DFT results

formula & case & functional & remark & initial-state In 1s binding-energy shift (relative to its element's mean in the defect-free film) [eV] & initial-state In 1s binding-energy shift (relative to the same atom without the defect) [eV] \\
\hline
a-InGaZnO$_4$ (low density, 5.24 g/cc) & In atom (with a share of the trapped electrons; neighbours O at 2.08, 2.30, 2.40 and 2.42 Å; nearest metal Zn at 2.78 Å; 4.0 Å from the defect) at interstitial H (charge -1; as a hydroxyl; nearest metals Ga at 2.4 Å, Zn at 2.5 Å, Ga at 2.6 Å, Zn at 2.6 Å and Zn at 3.0 Å) & r²SCAN & not checked against measurements; a learned potential made the glass; metals trap two of the electrons, and in HSE06 such forms are almost never as stable as charge +1; includes a lasting rearrangement of the glass; without the cell's charged background, about 0.2 eV higher per unit of positive charge; with the core hole its sign may differ & 0.40 & 0.37 \\